Relaxed structures from a DFT study of Sb on Ta's site at the 1/2⟨111⟩ edge dislocation in Ta (Im-3m)

They can include metastable forms and reference structures, such as a clean host or a free molecule. Learned potentials proposed many of the starting structures, and made any amorphous part.

The defect in the perfect supercell (SbTa215), relaxed in PBEsol with the first 40 atoms held:
216
Lattice="22.7373 0 0 11.3687 20.8855 4.0194 0 0 8.0389" pbc="T T T"
Ta 14.211 0 0
Ta 15.158 0 2.68
Ta 15.158 9.283 2.68
Ta 9.474 13.924 2.68
Ta 12.316 13.924 2.68
Ta 15.158 13.924 2.68
Ta 18 13.924 2.68
Ta 14.211 2.321 4.019
Ta 14.211 6.962 4.019
Ta 14.211 11.603 4.019
Ta 22.737 16.244 4.019
Ta 25.58 16.244 4.019
Ta 28.422 16.244 4.019
Ta 13.263 0 5.359
Ta 13.263 9.283 5.359
Ta 10.421 13.924 5.359
Ta 13.263 13.924 5.359
Ta 16.106 13.924 5.359
Ta 18.948 13.924 5.359
Ta 24.632 18.565 5.359
Ta 27.474 18.565 5.359
Ta 12.316 11.603 6.699
Ta 15.158 11.603 6.699
Ta 20.843 16.244 6.699
Ta 23.685 16.244 6.699
Ta 26.527 16.244 6.699
Ta 29.369 16.244 6.699
Ta 14.211 9.283 8.039
Ta 11.369 13.924 8.039
Ta 14.211 13.924 8.039
Ta 17.053 13.924 8.039
Ta 25.58 18.565 8.039
Ta 13.263 11.603 9.379
Ta 16.106 11.603 9.379
Ta 21.79 16.244 9.379
Ta 24.632 16.244 9.379
Ta 27.474 16.244 9.379
Ta 30.316 16.244 9.379
Ta 23.685 18.565 10.719
Ta 26.527 18.565 10.719
Ta 5.682 0 0.003
Ta 8.528 -0.001 0.002
Ta 11.37 -0.001 0
Ta 17.052 0 0.001
Ta 4.743 2.313 1.345
Ta 7.573 2.321 1.343
Ta 10.418 2.317 1.342
Ta 13.265 2.32 1.34
Ta 16.102 2.321 1.339
Ta 18.945 2.32 1.342
Ta 21.788 2.317 1.343
Ta 4.738 6.962 1.341
Ta 7.571 6.957 1.34
Ta 10.418 6.963 1.342
Ta 13.265 6.962 1.34
Ta 18.945 6.965 1.341
Ta 21.786 6.969 1.344
Ta 1.879 2.255 1.371
Ta 24.613 7.024 1.367
Ta 3.789 0.004 2.674
Ta 9.476 -0.002 2.68
Ta 12.314 0 2.679
Ta 18 0.001 2.679
Ta 20.84 0.001 2.679
Ta 6.64 4.64 2.677
Ta 9.475 4.64 2.685
Ta 12.318 4.641 2.679
Ta 15.158 4.641 2.68
Ta 18.004 4.643 2.681
Ta 20.847 4.642 2.677
Ta 23.681 4.641 2.654
Ta 6.64 9.286 2.684
Ta 9.476 9.283 2.68
Ta 12.315 9.282 2.679
Ta 18 9.284 2.68
Ta 20.837 9.286 2.679
Ta 23.674 9.31 2.692
Ta 26.528 9.278 2.674
Ta 20.842 13.925 2.681
Ta 23.685 13.925 2.683
Ta 3.811 4.638 2.755
Ta 2.842 2.314 4.021
Ta 5.68 2.322 4.021
Ta 8.526 2.319 4.021
Ta 11.37 2.321 4.02
Ta 17.052 2.321 4.019
Ta 19.897 2.321 4.02
Ta 22.742 2.324 4.019
Ta 5.679 6.958 4.019
Ta 8.524 6.961 4.019
Ta 11.37 6.962 4.02
Ta 17.051 6.962 4.019
Ta 19.896 6.963 4.018
Ta 22.742 6.96 4.018
Ta 25.58 6.969 4.017
Ta 8.527 11.604 4.017
Ta 11.37 11.604 4.02
Ta 17.052 11.605 4.018
Ta 19.893 11.606 4.021
Ta 22.735 11.605 4.019
Ta 25.578 11.601 4.02
Ta 28.42 11.604 4.018
Ta 11.367 16.243 4.021
Ta 14.211 16.241 4.018
Ta 17.053 16.242 4.019
Ta 19.894 16.247 4.02
Ta 31.264 16.246 4.019
Ta 14.21 20.876 4.019
Ta 24.611 4.645 5.285
Ta 27.485 9.309 5.345
Ta 1.894 0.004 5.365
Ta 10.422 -0.001 5.359
Ta 16.107 0 5.36
Ta 18.945 0 5.359
Ta 4.741 4.641 5.385
Ta 7.575 4.641 5.362
Ta 10.418 4.64 5.358
Ta 13.264 4.642 5.358
Ta 16.103 4.642 5.359
Ta 18.947 4.642 5.354
Ta 21.782 4.643 5.362
Ta 7.582 9.282 5.36
Ta 10.421 9.282 5.36
Ta 16.107 9.283 5.359
Ta 18.946 9.284 5.359
Ta 21.781 9.288 5.352
Ta 24.633 9.278 5.364
Ta 7.58 13.925 5.359
Ta 21.79 13.926 5.361
Ta 24.632 13.927 5.361
Ta 27.475 13.925 5.356
Ta 10.42 18.566 5.357
Ta 13.263 18.558 5.357
Ta 16.107 18.56 5.358
Ta 18.949 18.564 5.36
Ta 21.791 18.565 5.358
Ta 30.314 18.563 5.361
Ta 3.809 2.258 6.672
Ta 6.636 2.313 6.695
Ta 9.477 2.317 6.698
Ta 12.319 2.32 6.7
Ta 15.157 2.321 6.698
Ta 18.004 2.319 6.697
Ta 20.85 2.326 6.699
Ta 23.684 2.321 6.698
Ta 6.634 6.965 6.696
Ta 9.476 6.963 6.697
Ta 12.319 6.962 6.699
Ta 15.157 6.962 6.699
Ta 18.004 6.966 6.697
Ta 20.848 6.961 6.696
Ta 23.678 6.97 6.694
Ta 26.542 7.027 6.668
Ta 6.633 11.602 6.701
Ta 9.476 11.605 6.698
Ta 17.999 11.603 6.7
Ta 20.842 11.604 6.699
Ta 23.684 11.608 6.7
Ta 26.527 11.61 6.701
Ta 9.473 16.243 6.7
Ta 12.316 16.243 6.702
Ta 15.159 16.241 6.697
Ta 18 16.242 6.698
Ta 12.305 20.858 6.713
Ta 18.009 20.88 6.707
Ta 0.002 0.004 8.039
Ta 19.896 0.002 8.038
Sb 2.842 4.641 8.039
Ta 5.754 4.636 8.042
Ta 8.556 4.64 8.043
Ta 11.37 4.641 8.038
Ta 14.211 4.641 8.039
Ta 17.052 4.642 8.04
Ta 19.866 4.643 8.035
Ta 22.668 4.646 8.036
Ta 5.683 9.278 8.039
Ta 8.525 9.281 8.04
Ta 11.369 9.282 8.038
Ta 17.052 9.284 8.039
Ta 19.894 9.283 8.037
Ta 22.739 9.282 8.036
Ta 25.58 9.292 8.039
Ta 8.526 13.922 8.04
Ta 19.897 13.921 8.039
Ta 22.738 13.926 8.04
Ta 25.579 13.927 8.041
Ta 28.423 13.925 8.038
Ta 11.371 18.564 8.04
Ta 14.212 18.567 8.038
Ta 17.055 18.563 8.039
Ta 19.898 18.562 8.037
Ta 22.739 18.562 8.04
Ta 28.42 18.564 8.038
Ta 31.263 18.564 8.041
Ta 16.103 6.962 9.378
Ta 7.581 11.604 9.378
Ta 10.422 11.603 9.378
Ta 18.946 11.605 9.38
Ta 21.789 11.604 9.373
Ta 24.633 11.61 9.376
Ta 27.476 11.606 9.377
Ta 10.42 16.244 9.38
Ta 13.264 16.242 9.379
Ta 16.105 16.242 9.376
Ta 18.948 16.242 9.378
Ta 16.117 20.858 9.366
Ta 18.953 20.882 9.379
Ta 33.15 20.882 9.375
Ta 26.527 13.926 10.718
Ta 29.37 13.924 10.717
Ta 12.315 18.562 10.72
Ta 15.157 18.558 10.722
Ta 18.002 18.564 10.724
Ta 20.845 18.563 10.717
Ta 29.368 18.565 10.719
Ta 32.209 18.564 10.72
